orthorhombic ordered Ga₀.₈Al₀.₂P₀.₈As₀.₂ (Imm2, No. 44) was studied in DD-r2SCANH, where its theoretical smallest direct gap equals 2.275 eV. Within DSH, rhombohedral CaSrPBr (R3m, No. 160) is found to have a theoretical smallest direct gap of 2.909 eV. Within TPSSh, trigonal ordered Hg₀.₂₅Zn₀.₇₅Se₀.₅Te₀.₅ (P3m1, No. 156) ([11-20] axis strained by +3%, remaining dimensions unchanged) is found to have a theoretical smallest direct gap of 0.387 eV. Within hybrid DFT (HSE06), Cd2HgSe3 (Cc) (-1.5% biaxial strain in the (001) plane) is found to have a theoretical smallest direct gap of 0.929 eV, an energy relative to the unstrained cell of 3.904 meV/atom and a mean in-plane stress, positive in tension of -1.346 GPa. tetragonal Ag₂KPS₄ (I-42m, No. 121) was studied in vdW-DF3-opt1, where its theoretical smallest direct gap equals 2.007 eV. monoclinic Mg₂C₃ (C2/m, No. 12) was studied in HISS, where its theoretical smallest direct gap equals 3.485 eV. Within GW (G0W0@PBEsol), Cs2HgTe2 (I4/mmm) is found to have a theoretical smallest direct gap of 3.177 eV and a median energy of the optical transitions of 6.390 eV. tetragonal Si₂C₃ (I-4m2, No. 119) (P = 2.5 GPa) was studied in DD-r2SCANH, where its theoretical smallest direct gap equals 2.817 eV.